DFT results

Ag3TiF7 in R3m by r2SCAN+rVV10 => energy of formation -2.33 eV/atom
ordered Cd$_{0.25}$Zn$_{0.75}$Te in No. 215, same cell size and shape as PbZn$_{3}$Te$_{4}$ by PET-OMat-S (machine-learned potential) => lowest optical phonon at the zone centre (negative if imaginary) 47.44 cm⁻¹
TiMo3S2Se6 in P3m1 by HSE06+D3(BJ) => energy of formation -0.91 eV/atom
ordered AlAs$_{0.5}$Sb$_{0.5}$ in No. 31 by r2SCAN => mean electron mass 0.34 m_e